Calculations on gallium at the Σ19 (116)[1-10] symmetric tilt boundary of body-centered cubic Mo (solute at the Mo site with the most free volume, 1 atom per 0.61 nm²) with r²SCAN (remark: this method missed its lab check) yield a segregation energy from a substitutional site in bulk Mo (negative if bound) of -0.25 eV.